{"compound": "4H-SiC", "system": "Co interstitial (Co_i), 4H polytype, charge +1, 2 unpaired electrons, no free-carrier scattering, 1e20 defects/cm³, direction-averaged", "method": "PBEsol (partly with r2SCAN force constants) + T-matrix and Boltzmann transport", "remark": "the same calculation in r2SCAN missed its lab check on dopants that give free carriers; the defect's scattering is probably a little low; leaves out scattering by the defect's spin or reorientation", "reduction of the lattice thermal conductivity at 300 K [%]": 58, "added thermal resistivity at 300 K [m K/kW]": 3.2}
{"compound": "ZnInGaO4", "space_group": "R3m", "system": "substitutional Pb impurity at the Ga site (PbGa), ordered host, defect charge +1, defect density 1E20/cm³, carrier scattering of phonons omitted, direction-averaged", "method": "HSE06 (partly with r2SCAN force constants) + T-matrix and Boltzmann transport", "remark": "the same calculation in r2SCAN missed its lab check on dopants that give free carriers; the defect's scattering is probably a little low; the real, disordered material conducts heat much less well; probably a little high, from the phonon mesh", "reduction of the lattice thermal conductivity at 300 K [%]": 24, "added thermal resistivity at 300 K [m K/kW]": 13}